First-principles data

compound  case  functional  remark  electric quadrupole coupling constant C_Q of the O-17 nucleus [MHz]
amorphous InGaZnO4 of low density (5.24 g/cm³)  O atom (bonded to 3 In and 1 Ga at 1.91 to 2.51 Å), defect-free, quenched sample 2  HSE06 on r²SCAN geometries  such values missed their lab check; a learned potential made the glass  3.42